amorphous germanium-antimony-tellurium-sulfur (38 at.% Ge, 14 at.% Sb, 32.2 at.% Te and 15.8 at.% S)
functional: a learned potential
density: 5.073 g/cm³
number density: 33.662 atoms/nm³
mean coordination: 3.044

cobalt-titanium-phosphorus glass (66 at.% Co, 13 at.% Ti and 21 at.% P)
functional: DFT (r2SCAN)
remark: a learned potential made the glass
density: 7.468 g/cm³
mean coordination: 11.99
mean bond length: 2.527 Å
formation energy: -0.294 eV/atom

amorphous Al-Si-Ca-O (cation ratio Al:Si:Ca = 56:23:21)
functional: r2SCAN+rVV10
remark: a learned potential made the glass
density: 2.81 g/cm³

amorphous silicon-antimony-tellurium-selenium (5 at.% Si, 10 at.% Sb, 35.7 at.% Te and 49.3 at.% Se)
functional: a learned potential
density: 4.916 g/cm³
number density: 30.188 atoms/nm³

amorphous Si-Ge-Al-O (cation ratio Si:Ge:Al = 68:17:15)
functional: r2SCAN+rVV10
remark: a learned potential made the glass
density: 2.528 g/cm³
Young's modulus: 65.167 GPa
mean coordination of the cations: 4.010
mean bond length: 1.660 Å
formation energy: -2.744 eV/atom

amorphous Ge31Sb14Se55
functional: r2SCAN+rVV10
remark: a learned potential made the glass
density: 4.88 g/cm³

amorphous Al61B16Zr14Ca9 oxide
functional: r2SCAN+rVV10
remark: a learned potential made the glass
density: 3.339 g/cm³
Young's modulus: 115.494 GPa
mean coordination of the cations: 4.657
mean bond length: 1.887 Å
formation energy: -3.189 eV/atom

iron-niobium-boron glass (69 at.% Fe, 18 at.% Nb and 13 at.% B)
functional: DFT (r2SCAN)
remark: a learned potential made the glass
density: 7.750 g/cm³
mean coordination: 12.29
mean bond length: 2.586 Å
formation energy: 0.066 eV/atom

amorphous Nb63La37 oxide
functional: r2SCAN+rVV10
remark: a learned potential made the glass
density: 5.265 g/cm³
Young's modulus: 74.171 GPa
mean coordination of the cations: 6.333
mean bond length: 2.207 Å
formation energy: -3.222 eV/atom

amorphous nickel-silicon-boron (53 at.% Ni, 40 at.% Si and 7 at.% B)
functional: DFT (r2SCAN)
remark: a learned potential made the glass
density: 6.352 g/cm³
mean coordination: 10.833
mean bond length: 2.446 Å
formation energy: -0.292 eV/atom

amorphous Si82Ta18 oxynitride with 11% N
functional: a learned potential
density: 3.261 g/cm³
number density: 67.395 atoms/nm³
mean coordination of the cations: 4.172

amorphous germanium-silicon-selenium (37 at.% Ge, 8 at.% Si and 55 at.% Se)
functional: a learned potential
density: 4.317 g/cm³
number density: 35.833 atoms/nm³
mean coordination: 2.896

amorphous Y20.9Si16.4O59.5N3.1
functional: r2SCAN+rVV10
remark: a learned potential made the glass
density: 4.101 g/cm³
Young's modulus: 101.009 GPa
mean coordination of the cations: 5.397
mean bond length: 2.098 Å
formation energy: -3.380 eV/atom

amorphous Ge25Si6Te41Se28
functional: r2SCAN+rVV10
remark: a learned potential made the glass
density: 4.80 g/cm³

amorphous (Ti0.64Si0.36)O2
functional: r2SCAN+rVV10
remark: a learned potential made the glass
density: 3.22 g/cm³

amorphous Fe65B35
functional: DFT (r2SCAN)
remark: a learned potential made the glass
density: 7.03 g/cm³